LDA gives cubic rhenium trioxide (under 3 GPa pressure) a min. optical phonon freq. at Γ (imag. as negative) of 366.2 cm^-1.